| Compound | Symmetry | Theory | Remark | Result | experiment |
|---|---|---|---|---|---|
| GdAuTe2 | P-42_1m | DFT-HSE06 | - | theoretical minimum vertical gap between the valence and conduction bands 0.90 eV; theoretical energy gap including spin-orbit interaction 0.73 eV | - |
| Pt4Cu3Ga | Pmmm | DFT-r2SCAN | - | atomic volume 13.7 Å³/atom | - |
| TiGeTe6 | C2/m | r2SCAN+rVV10 | - | net spin moment 0.00 μB/atom | - |
| Cu2NiGeO5 | C2/m | r2SCAN+U | - | ρ 5.31 g cm⁻³; decomposition energy (negative if stable) 44 meV/atom | - |
| BeSiP2 | I-42d | Boltzmann equation in r2SCAN | - | ratio of coherence conductivity κc to total lattice thermal conductivity κL at 300 K (BTE with the r2SCAN functional) 0.40 %; highest-to-lowest directional ratio of lattice thermal conductivity κl at 300 K obtained by solving the BTE with r2SCAN force constants 1.06; worst-direction phonon thermal conductivity kph at 300 K (Boltzmann transport, r2SCAN) 123.86 W/m-K; mean phonon Γ/ω at 300 K (r2SCAN BTE) 0.24 %; κl,avg (300 K, phonon BTE, r2SCAN) 126.26 W/m-K; direction-averaged κL (r2SCAN, 300 K, 20 nm grains) 11.7 W/m-K | - |
| ordered Mg0.4Zn0.6Se0.2S0.8 | I-4m2 | DFT-HSE06 | - | formation energy -1.16 eV/atom | - |
| Dy2SnS5 | Pbam | r2SCANh | 4f levels left out | theoretical band gap 1.05 eV | - |
| MnZn2 | I41/amd | r2SCAN, with independent particles | - | film k at 248 nm 2.37; n_film(248 nm) 1.85 | - |
| α-rhodium(III) oxide | - | DFT-PBEsol | - | electronic dielectric constant 19.60; frequency of the softest optical mode at the Brillouin-zone center 200 cm^-1; max. Gamma-point phonon frequency (incl. LO/TO splitting) 630 cm^-1; width of the negative-permittivity region between 770 and 1250 cm⁻¹ 0 cm^-1 | - |
| Mg3FeGe2O8 | Pmc2_1 | r2SCAN+U | without LO-TO splitting | ω_max(Γ) 800 cm^-1 | - |
| wurtzite zinc sulfide | - | HSEsol | - | theoretical minimum vertical gap between the valence and conduction bands 3.37 eV; ρ 4.19 g cm⁻³; decomposition energy (negative if stable) -572 meV/atom | band gap = 3.91 eV (2H, 2 K, gap at Gamma), density = 4.09 g/cm³ (wurtzite 2H, X-ray density) |
| olivine manganese orthogermanate | - | r2SCAN+U | - | phonon mean free path at 50% cumulative lattice thermal conductivity at 300 K (BTE, r2SCAN+U) 25.6 nm; four-phonon contribution to the total scattering rate of heat-carrying phonons at 300 K (BTE, r2SCAN+U) 10.0 % | - |
| Na2Cu2HfS4 | C2/m | MPB, on r2SCAN with the gap of HSE06 | - | minimum center-to-center spacing of two waveguides at a wavelength of 1310 nm 1196 nm | - |
| Cu5Ag4 | I4/mmm | r2SCAN, with independent particles | - | film k at 248 nm 1.71; n_film(248 nm) 1.38 | - |
| BaAl2Sb2O7 | R32 | r2SCAN+rVV10 | - | formation energy -2.58 eV/atom | - |
| Ca2ZrF8 | I-42m | DFT-HSE06 | - | theoretical band gap 8.90 eV | - |